First-principles data

rhombohedral ScZr2Ru4Ga (R-3m) was studied in r2SCAN meta-GGA, where its electron phonon coupling lambda equals 0.23, its three lowest branches share of lambda equals 26 %, its superconducting temperature equals 0.00 K, its superconducting temperature anisotropic equals 0.00 K, its Sommerfeld coefficient with phonon enhancement equals 11 mJ/(K² mol of formula units) and its states of both spins at Fermi level equals 0.46 per eV per atom. Within HSE06 with spin–orbit coupling, holes in AgNO2 (Imm2) is found to have a Seebeck coefficient at 600 K (doping 1e+18 per cm³) of 743 μV/K, a Seebeck coefficient at 600 K (doping 1e+19 per cm³) of 545 μV/K, a Seebeck coefficient at 600 K (doping 1e+20 per cm³) of 349 μV/K and a Seebeck coefficient at 600 K (doping 1e+21 per cm³) of 172 μV/K. Within HSE06 hybrid DFT, monoclinic Rb2PaF7 (C2/c) is found to have an electronic permittivity of 2.30, a refractive index of 1.52, a birefringence of 0.012, a reflectance below the gap of 0.042 and an electronic polarisability of 12.0 Å³ per formula unit. Mobile holes (h⁺) in rhombohedral AgCSO3F3 (R-3) was studied in r²SCAN with spin–orbit coupling, where its highest power factor over relaxation time (300 K) equals 10 ×10¹⁰ W/(m K² s), its highest power factor over relaxation time (600 K) equals 15 ×10¹⁰ W/(m K² s) and its highest power factor over relaxation time (900 K) equals 15 ×10¹⁰ W/(m K² s). InGa2N3 (Cmc21) (at 300 K) was studied in r2SCAN meta-GGA, where its lattice thermal conductivity within one 100 nm grain (a) equals 18 W/(m K), its lattice thermal conductivity within one 100 nm grain (b) equals 20 W/(m K) and its lattice thermal conductivity within one 100 nm grain (c) equals 24 W/(m K). Within r2SCAN meta-GGA, BaB4S7 (Pmn21) is found to have a nearest neighbours (B–S) of 1.89 Å and a nearest neighbours (Ba–S) of 3.22 Å. Within HSE06 hybrid DFT, the XPS Ge 3d5/2 signal of orthorhombic GeTe (Pnma) is found to have a binding energy from the valence band top of 29.33 eV. monoclinic MgBe2S3 (Cc) was studied in r2SCAN meta-GGA, where its rms displacement along one axis at 298 K (Mg) equals 0.098 Å, its rms displacement along one axis at 298 K (Be) equals 0.094 Å and its rms displacement along one axis at 298 K (S) equals 0.083 Å. PdP2O7 (P21/c) (at 600 K) was studied in r2SCAN meta-GGA, where its median free path (heat carriers) equals 32 nm, its median speed (heat carriers) equals 3.5 km/s and its median lifetime (heat carriers) equals 8.1 ps. Within r²SCAN and HSE06, rhombohedral Zn2AlCr3S8 (R-3m) is found to have a highest polar longitudinal frequency of 420 cm-1. Within HSE06 with spin–orbit coupling, electrons in AsP3 (Cm) is found to have a highest power factor over relaxation time (300 K) of 19 ×10¹⁰ W/(m K² s), a highest power factor over relaxation time (600 K) of 60 ×10¹⁰ W/(m K² s) and a highest power factor over relaxation time (900 K) of 110 ×10¹⁰ W/(m K² s). Within r2SCAN meta-GGA, CdZn3O4 (P3m1) is found to have an energy above hull of 56 meV/atom, a cohesive energy of 3.59 eV/atom and a density of 6.04 g/cm³. Within HSE06 with spin–orbit coupling, mobile holes (h⁺) in rhombohedral Zn(NO3)2 (R-3) (remark: The holes are so heavy that they may hop rather than move in bands, which the calculation assumes) is found to have a highest power factor over relaxation time (300 K) of 14 ×10¹⁰ W/(m K² s), a highest power factor over relaxation time (600 K) of 15 ×10¹⁰ W/(m K² s) and a highest power factor over relaxation time (900 K) of 13 ×10¹⁰ W/(m K² s). Within r²SCAN with spin–orbit coupling, mobile holes (h⁺) in MgAgAs-type YAuPb (remark: The undoped crystal's own electrons and holes change the coefficient by 10 μV/K or more up to 10²⁰ per cm³ at 300 K, up to 10²⁰ at 600 K and up to 10²⁰ at 900 K, and the second set's often at heavier doping and lower temperature too. Those values, of which some even have their sign reversed, hang on the overlap, and on giving electrons and holes the same relaxation time. r2SCAN can close a real gap. HSE06 gives these bands no gap) is found to have a highest power factor over relaxation time (300 K) of 2.2 ×10¹⁰ W/(m K² s), a highest power factor over relaxation time (600 K) of 7.6 ×10¹⁰ W/(m K² s) and a highest power factor over relaxation time (900 K) of 16 ×10¹⁰ W/(m K² s). Electrons as charge carriers in rhombohedral HgInPSe (R3m) was studied in HSE06 with spin–orbit coupling, where its Seebeck coefficient at 600 K (doping 1e+18 per cm³) equals -228 μV/K and its Seebeck coefficient at 600 K (doping 1e+19 per cm³) equals -89 μV/K. trigonal BaSc(PO4)2 (P-3m1) was studied in r2SCAN meta-GGA (remark: has imaginary modes; without LO-TO splitting), where its highest zone-center phonon frequency equals 1042 cm⁻¹.